Computed values

## (Y, Mo) co-doped monoclinic ZrO2 (P21/c) with 12.5% Y and 6.25% Mo on the cation sites, stress-free, one quasi-random Zr26Y4Mo2O64 cell
r2SCAN+rVV10 results
remark: not checked against measurements
bulk modulus K (VRH): 147 GPa
shear modulus G (VRH): 85 GPa

## polar orthorhombic (Pca21) ZrO2 with Sc on 6.25% of the cation sites and Mo on 3.12% of the cation sites, stress-free, one quasi-random Zr29Sc2MoO64 cell
GGA-PBEsol results
remark: not checked against measurements
bulk modulus K (VRH): 193 GPa
shear modulus G (VRH): 99 GPa

## HfO2:Ba (Pca2₁, 3.12% cation-site substitution, 1.56% of O sites vacant for charge balance), stress-free, one quasi-random Hf31BaO63 cell
LDA results
remark: not checked against measurements
bulk modulus K (VRH): 220 GPa
shear modulus G (VRH): 112 GPa

## polar Pca2₁ ZrO2 with cation-site La and anion-site H fractions of 6.25% and 3.12% respectively, stress-free, one quasi-random Zr30La2O62H2 cell
GGA-PBEsol results
remark: not checked against measurements
bulk modulus K (VRH): 195 GPa
shear modulus G (VRH): 95 GPa